Calculations on interstitial H next to interstitial N in monoclinic HfO2 in P21/c (net spin 1 μB at charge +3 and 0 μB at charge +2, in a metastable form at charge +2) with HISS (remark: the pair isn't bound at some charges; such values missed their lab check) yield a ΔE_rel at q = +3, initial geometry q = +2 of 2.02 eV, a S (q = +3, from the q = +2 geometry) of 58, an effective vibrational quantum ħΩ at charge +3 along the generalized coordinate Q between charge states +3 and +2 of 32 meV, a ΔE_rel at q = +2, initial geometry q = +3 of 2.09 eV, a S (q = +2, from the q = +3 geometry) of 41 and an effective vibrational quantum ħΩ at charge +2 along the generalized coordinate Q between charge states +3 and +2 of 48 meV. Calculations on interstitial Au in beta-Si3N4 in P63/m (net spin 1 μB at charge -2 and 0 μB at charge -3) with HISS (remark: one charge is never the lowest (negative U); such values missed their lab check) yield a ΔE_rel at q = -2, initial geometry q = -3 of 1.10 eV, a S (q = -2, from the q = -3 geometry) of 17, an effective vibrational quantum ħΩ at charge -2 along the generalized coordinate Q between charge states -2 and -3 of 59 meV, a ΔE_rel at q = -3, initial geometry q = -2 of 1.20 eV, a S (q = -3, from the q = -2 geometry) of 16 and an effective vibrational quantum ħΩ at charge -3 along the generalized coordinate Q between charge states -2 and -3 of 70 meV. With HISS, we obtain for interstitial N in alpha-quartz SiO2 in P3221 (net spin 0 μB at charge -1 and 1 μB at charge -2, in a metastable form at charge -1) (remark: a lower electronic state was found; one charge is never the lowest (negative U); such values missed their lab check) a ΔE_rel at q = -1, initial geometry q = -2 of 3.31 eV. With hybrid DFT (HSE06), we obtain for a Rh substitutional on Ga (Rh_Ga) in hexagonal gallium nitride (net spin 0 μB at charge +2 and 1 μB at charge +1) (remark: such values missed their lab check) a ΔE_rel at q = +2, initial geometry q = +1 of 0.59 eV, a S (q = +2, from the q = +1 geometry) of 13, an effective vibrational quantum ħΩ at charge +2 along the generalized coordinate Q between charge states +2 and +1 of 40 meV, a ΔE_rel at q = +1, initial geometry q = +2 of 0.64 eV, a S (q = +1, from the q = +2 geometry) of 13 and an effective vibrational quantum ħΩ at charge +1 along the generalized coordinate Q between charge states +2 and +1 of 42 meV. Calculations on interstitial Ge in diamond cubic Si in Fd-3m (net spin 1 μB at charge +1 and 0 μB at charge 0, in a metastable form at charge 0) with hybrid DFT (HSE06) (remark: one charge is never the lowest (negative U); from an extrapolated curve; such values missed their lab check) yield a ΔE_rel at q = 0, initial geometry q = +1 of 0.19 eV and a S (q = 0, from the q = +1 geometry) of 21. Calculations on a Pd substitutional on Al (Pd_Al) in alpha-alumina (net spin 2 μB at charge -1 and 1 μB at charge -2) with DFT (r2SCAN) (remark: such values missed their lab check) yield a ΔE_rel at q = -1, initial geometry q = -2 of 1.46 eV, a S (q = -1, from the q = -2 geometry) of 33, an effective vibrational quantum ħΩ at charge -1 along the generalized coordinate Q between charge states -1 and -2 of 36 meV, a ΔE_rel at q = -2, initial geometry q = -1 of 1.45 eV, a S (q = -2, from the q = -1 geometry) of 36 and an effective vibrational quantum ħΩ at charge -2 along the generalized coordinate Q between charge states -1 and -2 of 33 meV. Calculations on a Rh substitutional on Si (Rh_Si) in 4H-silicon carbide (on the hexagonal site of Si, net spin 0 μB at charge +1 and 1 μB at charge 0) with hybrid DFT (HSE06) (remark: such values missed their lab check) yield a ΔE_rel at q = +1, initial geometry q = 0 of 0.32 eV, a S (q = +1, from the q = 0 geometry) of 4.6, an effective vibrational quantum ħΩ at charge +1 along the generalized coordinate Q between charge states +1 and 0 of 59 meV, a ΔE_rel at q = 0, initial geometry q = +1 of 0.33 eV, a S (q = 0, from the q = +1 geometry) of 4.7 and an effective vibrational quantum ħΩ at charge 0 along the generalized coordinate Q between charge states +1 and 0 of 60 meV.